Simulation summary

With LAK on r²SCAN geometries, we obtain for an O atom (neighbours Zn at 1.91 Å (which has 4 O), In at 2.07 Å (5 O), In at 2.07 Å (6 O); 2.41 Å from the defect) at interstitial H (charge 0; as H on metal; nearest metals Zn at 1.7 Å, Zn at 1.7 Å, Ga at 2.8 Å, In at 3.1 Å and In at 3.2 Å) in amorphous InGaZnO4 generated with a cooling rate of 3 K/ps (remark: a learned potential made the glass; the structure isn't a minimum in HSE06; this form is never the stable one in HSE06) an A_iso(¹⁷O) of -40.8 MHz, a ¹⁷O hyperfine tensor eigenvalue closest to zero of -13.1 MHz, a ¹⁷O hyperfine principal value (intermediate in magnitude) of -13.5 MHz and a largest-magnitude principal component of the oxygen-17 hyperfine interaction of -95.9 MHz.
With r2SCAN, we obtain for an O atom (neighbours Ga at 1.91 Å (which has 4 O), Zn at 1.93 Å (3 O), Zn at 2.01 Å (4 O); 3.32 Å from the defect) at an O vacancy (charge +1; the missing O was bonded to 1 In, 1 Ga and 2 Zn; nearest metals Zn at 1.7 Å, Zn at 2.0 Å, In at 2.3 Å, Ga at 2.9 Å and Ga at 3.7 Å) in amorphous phase of In-Ga-Zn-O with 1:1:2 cation stoichiometry (remark: not checked against measurements; a learned potential made the glass; this form is never the stable one in HSE06) an A_iso(¹⁷O) of -30.0 MHz, a ¹⁷O hyperfine tensor eigenvalue closest to zero of -21.4 MHz, a ¹⁷O hyperfine principal value (intermediate in magnitude) of -21.7 MHz and a largest-magnitude principal component of the oxygen-17 hyperfine interaction of -46.9 MHz.
With LAK on r²SCAN geometries, we obtain for an O atom (neighbours Ga at 1.82 Å (which has 3 O), Ga at 1.85 Å (4 O), Zn at 2.10 Å (4 O); 1.46 Å from the defect) at an O vacancy (charge +1; the missing O was bonded to 3 Ga; nearest metals Ga at 1.8 Å, Ga at 2.0 Å, Ga at 2.1 Å, Zn at 3.3 Å and Zn at 3.6 Å) in a-GaZnO (Ga:Zn = 1:1) (remark: not checked against measurements; a learned potential made the glass; this form is never the stable one in HSE06) an A_iso(¹⁷O) of -59.8 MHz, a ¹⁷O hyperfine tensor eigenvalue closest to zero of -42.1 MHz, a ¹⁷O hyperfine principal value (intermediate in magnitude) of -42.7 MHz and a largest-magnitude principal component of the oxygen-17 hyperfine interaction of -94.4 MHz.
With r2SCAN, we obtain for an O atom (neighbours Ga at 1.88 Å (which has 4 O), Zn at 1.93 Å (4 O), Zn at 1.95 Å (4 O), In at 2.63 Å (4 O); 3.05 Å from the defect) at an O vacancy (charge +1; the missing O was bonded to 1 In and 2 Zn; nearest metals In at 2.0 Å, Zn at 2.5 Å, Zn at 2.9 Å, Zn at 2.9 Å and Zn at 3.0 Å) in amorphous In-Ga-Zn oxide (In:Ga:Zn = 1:3:6) (remark: not checked against measurements; a learned potential made the glass; it may ionize in a larger cell; this form is never the stable one in HSE06) an A_iso(¹⁷O) of -65.3 MHz, a ¹⁷O hyperfine tensor eigenvalue closest to zero of -58.1 MHz, a ¹⁷O hyperfine principal value (intermediate in magnitude) of -58.2 MHz and a largest-magnitude principal component of the oxygen-17 hyperfine interaction of -79.6 MHz.
Calculations on an O atom (neighbours Ga at 1.89 Å (which has 4 O), Ga at 2.02 Å (4 O), Ga at 2.10 Å (6 O), In at 2.26 Å (5 O); 2.62 Å from the defect) at an O vacancy (charge +1; the missing O was bonded to 1 In and 2 Ga; nearest metals Ga at 1.9 Å, In at 2.2 Å, Ga at 2.4 Å, Ga at 3.4 Å and Ga at 3.7 Å) in a-InGaO (In:Ga = 1:5) with HSE06 on r²SCAN geometries (remark: not checked against measurements; a learned potential made the glass; this form is never the stable one in HSE06) yield an A_iso(¹⁷O) of -112 MHz, a ¹⁷O hyperfine tensor eigenvalue closest to zero of -96.0 MHz, a ¹⁷O hyperfine principal value (intermediate in magnitude) of -97.0 MHz and a largest-magnitude principal component of the oxygen-17 hyperfine interaction of -143 MHz.
Calculations on an O atom (neighbours In at 2.13 Å (which has 6 O), In at 2.17 Å (5 O), In at 2.19 Å (5 O), In at 2.27 Å (6 O); 3.29 Å from the defect) at an O vacancy holding one H (charge 0; as H on metal; the missing O was bonded to 4 In; nearest metals In at 1.9 Å, In at 2.0 Å, In at 2.4 Å, In at 3.8 Å and In at 3.8 Å) in a-InGaO (In:Ga = 3:1) with r2SCAN (remark: not checked against measurements; a learned potential made the glass; it may ionize in a larger cell; this form is never the stable one in HSE06) yield an A_iso(¹⁷O) of -48.3 MHz, a ¹⁷O hyperfine tensor eigenvalue closest to zero of -41.6 MHz, a ¹⁷O hyperfine principal value (intermediate in magnitude) of -41.8 MHz and a largest-magnitude principal component of the oxygen-17 hyperfine interaction of -61.5 MHz.
With r2SCAN, we obtain for an O atom (neighbours Ga at 1.82 Å (which has 4 O), Ga at 1.83 Å (4 O), In at 2.20 Å (4 O); 3.16 Å from the defect) at an O vacancy (charge +1; the missing O was bonded to 1 In and 2 Ga; nearest metals In at 2.1 Å, Ga at 2.3 Å, Ga at 2.4 Å, In at 3.1 Å and Ga at 3.5 Å) in a-InGaO (In:Ga = 1:2) (remark: not checked against measurements; a learned potential made the glass; this form is never the stable one in HSE06) an A_iso(¹⁷O) of -70.0 MHz, a ¹⁷O hyperfine tensor eigenvalue closest to zero of -61.2 MHz, a ¹⁷O hyperfine principal value (intermediate in magnitude) of -61.2 MHz and a largest-magnitude principal component of the oxygen-17 hyperfine interaction of -87.7 MHz.
Calculations on an O atom (neighbours Zn at 1.92 Å (which has 3 O), Zn at 1.93 Å (4 O), Zn at 1.96 Å (4 O), Zn at 2.05 Å (5 O); 3.56 Å from the defect) at an O vacancy (charge +1; the missing O was bonded to 1 Ga and 3 Zn; nearest metals Zn at 2.0 Å, Zn at 2.1 Å, Zn at 2.3 Å, Zn at 3.0 Å and Ga at 3.0 Å) in a-GaZnO (Ga:Zn = 1:2) with HSE06 on r²SCAN geometries (remark: not checked against measurements; a learned potential made the glass; this form is never the stable one in HSE06) yield an A_iso(¹⁷O) of -36.4 MHz, a ¹⁷O hyperfine tensor eigenvalue closest to zero of -27.7 MHz, a ¹⁷O hyperfine principal value (intermediate in magnitude) of -27.9 MHz and a largest-magnitude principal component of the oxygen-17 hyperfine interaction of -53.6 MHz.
Calculations on an O atom (neighbours In at 2.05 Å (which has 6 O), In at 2.08 Å (4 O), In at 2.16 Å (6 O); 2.49 Å from the defect) at an O vacancy holding two H (charge +1; as two H on metals; the missing O was bonded to 1 In and 3 Zn; nearest metals In at 1.9 Å, Zn at 2.1 Å, Zn at 2.2 Å, Zn at 2.4 Å and In at 3.3 Å) in amorphous In-Zn oxide (In:Zn = 1:3) with HSE06 on r²SCAN geometries (remark: a learned potential made the glass; the structure isn't a minimum in HSE06; this form is never the stable one in HSE06) yield an A_iso(¹⁷O) of -14.2 MHz, a ¹⁷O hyperfine tensor eigenvalue closest to zero of -4.2 MHz, a ¹⁷O hyperfine principal value (intermediate in magnitude) of -4.5 MHz and a largest-magnitude principal component of the oxygen-17 hyperfine interaction of -33.8 MHz.